Computed values

compound & case & functional & remark & Ru 3d5/2 BE shift from the substrate signal [eV] \\
\hline
clean RuAl(110) surface & surface Ru atom (bonded to 6 Al and 4 Ru, and to Cl of the adsorbate; 0.1 Å above the adsorbate-free surface's top heavy atom; one of 2 alike) beside intact adsorbed SiHCl3, coverage 1.00 per nm² & PBEsol ΔSCF on r2SCAN+rVV10 geometries & its lab check passed, but had no case like this; at best metastable, as a reacted form is lower & 0.03 \\